Computed values

DFT (r2SCAN) run on Mn4P2Zr (space group P4/nmm) finished: average volume per atom = 14.8 Å3/atom
DFT-PBEsol run on silver cobalticyanide-II finished: average volume per atom = 16.3 Å3/atom